First-principles data

[PET-OMat-S+D3(BJ) (machine-learned potential)] Hg4S2SeTe [P3m1], ordered, space group P3m1, 40% unlike pairs: energy relative to the P3m1 order with 20% unlike pairs = -0.368 meV/atom
[r2SCAN+D3(BJ)] SnSSe [P3m1], ordered, space group P3m1, 40% unlike pairs (remark: doubtful: it includes the strain energy of another functional's geometry): energy relative to the P3m1 order with 20% unlike pairs = 1.427 meV/atom
[MS2] PbGe2SnTe5 [P3m1], ordered, space group P3m1, 10% unlike pairs (remark: doubtful: it includes the strain energy of another functional's geometry): energy relative to the P3m1 order with 20% unlike pairs = 6.741 meV/atom
[HSEsol] Ge2BiAsTe5 [P3m1], ordered, space group P3m1, 40% unlike pairs (remark: doubtful: it includes the strain energy of another functional's geometry): energy relative to the P3m1 order with 20% unlike pairs = 3.342 meV/atom